First-principles data

- gaseous SnMe3Cl⁻, doublet, anion of: chlorotrimethyltin: ωB97X-D3(BJ) highest Hirshfeld spin population on one methyl ligand 0.19, Hirshfeld atomic spin population of chlorine 0.17
- gaseous GaMe2(dmae)⁺, doublet, cation of: (2-dimethylaminoethoxo)dimethylgallium: ωB97X-D3(BJ) highest Hirshfeld spin population on one methyl ligand 0.71, Hirshfeld spin population on the 2-dimethylaminoethoxo ligand 0.11